Calculated properties

Task: estimate the r2SCAN+rVV10 result for a single Rh adatom at an A step (with a square microfacet), with Zn in every second site of its edge, of Rh(111) (remark: this method missed its lab check on barriers; the slab's magnetism may be an artefact; the added element's arrangement is assumed).
Answer: hop barrier on the terrace at the top of the step 0.207 eV

Q: What does r2SCAN+rVV10 give for a single Sb adatom at a square-microfacet (A-type) step on the Zn(0001) surface (remark: this method missed its lab check on barriers)?
A: The hop barrier on the terrace at the top of the step is 0.132 eV, the diffusion barrier for hopping along the lower step edge is 0.561 eV, the energy barrier for an adatom at the upper step edge to hop down to the lower terrace is 0.088 eV, the ΔE_ES for the hopping mechanism, E_TS(descent) − E_TS(terrace) is -0.043 eV, the push-out barrier for step descent, from the upper edge is 0.088 eV and the excess energy of the exchange-descent transition state over the terrace-diffusion transition state is -0.043 eV.

Q: What does r2SCAN+rVV10 give for a single Co adatom at a B step (with a triangular microfacet) of Zr(0001) (remark: this method missed its lab check on barriers; functionals disagree on its spin; the slab's magnetism may be an artefact)?
A: The hop barrier on the terrace at the top of the step is 0.133 eV, the diffusion barrier for hopping along the lower step edge is 0.134 eV, the energy barrier for an adatom at the upper step edge to hop down to the lower terrace is 1.198 eV, the ΔE_ES for the hopping mechanism, E_TS(descent) − E_TS(terrace) is 0.944 eV, the push-out barrier for step descent, from the upper edge is 0.080 eV and the excess energy of the exchange-descent transition state over the terrace-diffusion transition state is -0.174 eV.

Q: What does RPBE give for a single Cr adatom at a square-microfacet (A-type) step on the Au(111) surface (remark: the same calculation in r2SCAN+rVV10 missed its lab check on barriers)?
A: The hop barrier on the terrace at the top of the step is 0.096 eV, the diffusion barrier for hopping along the lower step edge is 0.440 eV, the energy barrier for an adatom at the upper step edge to hop down to the lower terrace is 0.341 eV, the ΔE_ES for the hopping mechanism, E_TS(descent) − E_TS(terrace) is 0.267 eV, the push-out barrier for step descent, from the upper edge is 0.037 eV and the excess energy of the exchange-descent transition state over the terrace-diffusion transition state is -0.038 eV.

Q: What does DFT-PBEsol give for a single Ni adatom at a densely packed step edge of Cu(100) (remark: the same calculation in r2SCAN+rVV10 missed its lab check on barriers)?
A: The hop barrier on the terrace at the top of the step is 0.854 eV, the diffusion barrier for hopping along the lower step edge is 0.491 eV, the energy barrier for an adatom at the upper step edge to hop down to the lower terrace is 1.310 eV, the ΔE_ES for the hopping mechanism, E_TS(descent) − E_TS(terrace) is 0.474 eV, the push-out barrier for step descent, from the upper edge is 0.537 eV and the excess energy of the exchange-descent transition state over the terrace-diffusion transition state is -0.299 eV.

Task: estimate the r2SCAN+rVV10 result for a single Co adatom at a close-packed step of Pt(100) (remark: this method missed its lab check on barriers).
Answer: hop barrier on the terrace at the top of the step 1.023 eV, diffusion barrier for hopping along the lower step edge 0.692 eV, energy barrier for an adatom at the upper step edge to hop down to the lower terrace 1.089 eV, ΔE_ES for the hopping mechanism, E_TS(descent) − E_TS(terrace) 0.223 eV, push-out barrier for step descent, from the upper edge 0.835 eV and excess energy of the exchange-descent transition state over the terrace-diffusion transition state -0.031 eV

Task: estimate the DFT-PBEsol result for a single Sn adatom at a square-microfacet (A-type) step on the Os(0001) surface (remark: the same calculation in r2SCAN+rVV10 missed its lab check on barriers).
Answer: hop barrier on the terrace at the top of the step 0.116 eV, diffusion barrier for hopping along the lower step edge 0.605 eV, energy barrier for an adatom at the upper step edge to hop down to the lower terrace 0.082 eV and ΔE_ES for the hopping mechanism, E_TS(descent) − E_TS(terrace) 0.104 eV

Task: estimate the RPBE result for a single Mg adatom at a square-microfacet (A-type) step on the Ir(111) surface (remark: the same calculation in r2SCAN+rVV10 missed its lab check on barriers).
Answer: hop barrier on the terrace at the top of the step 0.107 eV, diffusion barrier for hopping along the lower step edge 0.411 eV, energy barrier for an adatom at the upper step edge to hop down to the lower terrace 0.153 eV and ΔE_ES for the hopping mechanism, E_TS(descent) − E_TS(terrace) 0.145 eV

Q: What does RPBE give for a single Sb adatom at a densely packed step edge of Ni(100) (remark: the same calculation in r2SCAN+rVV10 missed its lab check on barriers)?
A: The hop barrier on the terrace at the top of the step is 0.745 eV, the diffusion barrier for hopping along the lower step edge is 0.360 eV, the energy barrier for an adatom at the upper step edge to hop down to the lower terrace is 1.064 eV, the ΔE_ES for the hopping mechanism, E_TS(descent) − E_TS(terrace) is 0.380 eV, the push-out barrier for step descent, from the upper edge is 0.889 eV and the excess energy of the exchange-descent transition state over the terrace-diffusion transition state is 0.205 eV.

Q: What does DFT-PBEsol give for a single Zr adatom at a close-packed step of Ta(110) (remark: the same calculation in r2SCAN+rVV10 missed its lab check on barriers)?
A: The hop barrier on the terrace at the top of the step is 0.250 eV, the diffusion barrier for hopping along the lower step edge is 0.310 eV, the energy barrier for an adatom at the upper step edge to hop down to the lower terrace is 1.587 eV, the ΔE_ES for the hopping mechanism, E_TS(descent) − E_TS(terrace) is 1.320 eV, the push-out barrier for step descent, from the upper edge is 0.589 eV and the excess energy of the exchange-descent transition state over the terrace-diffusion transition state is 0.321 eV.

Task: estimate the DFT-PBEsol result for Ni/Mg(0001) (single adatom, B step, triangular microfacet) (remark: the same calculation in r2SCAN+rVV10 missed its lab check on barriers; the adatom is metastable, as it's lower once it enters or rearranges the surface).
Answer: hop barrier on the terrace at the top of the step 0.127 eV, diffusion barrier for hopping along the lower step edge 0.316 eV, energy barrier for an adatom at the upper step edge to hop down to the lower terrace 0.602 eV and ΔE_ES for the hopping mechanism, E_TS(descent) − E_TS(terrace) 0.475 eV

Q: What does r2SCAN+rVV10 give for a single Al adatom at a densely packed step edge of Nb(110) (remark: this method missed its lab check on barriers; the program warned about an electronic state; the slab's magnetism may be an artefact)?
A: The hop barrier on the terrace at the top of the step is 0.262 eV, the energy barrier for an adatom at the upper step edge to hop down to the lower terrace is 0.975 eV, the ΔE_ES for the hopping mechanism, E_TS(descent) − E_TS(terrace) is 0.683 eV, the push-out barrier for step descent, from the upper edge is 0.318 eV and the excess energy of the exchange-descent transition state over the terrace-diffusion transition state is 0.025 eV.

Q: What does r2SCAN+rVV10 give for a single Mg adatom at a close-packed step of W(110) (remark: this method missed its lab check on barriers; the slab's magnetism may be an artefact)?
A: The hop barrier on the terrace at the top of the step is 0.254 eV, the diffusion barrier for hopping along the lower step edge is 0.276 eV, the energy barrier for an adatom at the upper step edge to hop down to the lower terrace is 0.602 eV and the ΔE_ES for the hopping mechanism, E_TS(descent) − E_TS(terrace) is 0.437 eV.

Task: estimate the RPBE result for a single Ru adatom at a square-microfacet (A-type) step on the Pd(111) surface (remark: the same calculation in r2SCAN+rVV10 missed its lab check on barriers; the adatom is metastable, as it's lower once it enters or rearranges the surface; the slab's magnetism may be an artefact).
Answer: hop barrier on the terrace at the top of the step 0.085 eV, diffusion barrier for hopping along the lower step edge 0.568 eV, energy barrier for an adatom at the upper step edge to hop down to the lower terrace 0.648 eV, ΔE_ES for the hopping mechanism, E_TS(descent) − E_TS(terrace) 0.640 eV, push-out barrier for step descent, from the upper edge 0.011 eV and excess energy of the exchange-descent transition state over the terrace-diffusion transition state 0.003 eV

Q: What does RPBE give for a single Cr adatom at a square-microfacet (A-type) step on the Co(0001) surface (remark: the same calculation in r2SCAN+rVV10 missed its lab check on barriers; functionals disagree on its spin)?
A: The hop barrier on the terrace at the top of the step is 0.092 eV, the diffusion barrier for hopping along the lower step edge is 0.272 eV, the energy barrier for an adatom at the upper step edge to hop down to the lower terrace is 0.441 eV, the ΔE_ES for the hopping mechanism, E_TS(descent) − E_TS(terrace) is 0.416 eV, the push-out barrier for step descent, from the upper edge is 0.476 eV and the excess energy of the exchange-descent transition state over the terrace-diffusion transition state is 0.451 eV.

Task: estimate the DFT-PBEsol result for a single Ta adatom at a square-microfacet (A-type) step on the Al(111) surface (remark: the same calculation in r2SCAN+rVV10 missed its lab check on barriers; a lower site may have been missed; the adatom is metastable, as it's lower once it enters or rearranges the surface; it may sink or react before it hops).
Answer: hop barrier on the terrace at the top of the step 0.154 eV and diffusion barrier for hopping along the lower step edge 0.440 eV